Simulation summary

[GGA-PBEsol] wurtzite InN (space group P63mc), (11-20) surface, 10.6 Å film: nearest-neighbor distance averaged over all atoms = 2.112 angstrom, film thickness (nucleus to nucleus) = 8.917 angstrom, minimum interatomic distance = 2.057 angstrom
[GGA-PBEsol] AlN, (001) film, about 10 Å thick, with B for the outermost Al: nearest-neighbor distance averaged over all atoms = 1.784 angstrom, vertical height h between the lowest and highest atoms = 7.752 angstrom, dNN between a substituted site and the rest of the film = 1.597 angstrom
[GGA-PBE] (010) MoSi6W2 surface (space group #69), 3.9 Å slab: nearest-neighbor distance averaged over all atoms = 2.516 angstrom, film thickness (nucleus to nucleus) = 2.484 angstrom, minimum interatomic distance = 2.467 angstrom
[GGA-PBEsol] Li3Au (space group Fm-3m), (110) surface, 13.2 Å film: nearest-neighbor distance averaged over all atoms = 2.674 angstrom, film thickness (nucleus to nucleus) = 11.76 angstrom, minimum interatomic distance = 2.629 angstrom